DFT results

At the GW (G0W0@LDA) level, zirconium orthosilicate [No. 216] shows a theoretical direct band gap of 7.281 eV.